DFT results

- Fe2NiGa (I4/mmm): DFT-r2SCAN ΔEf -0.1 eV atom⁻¹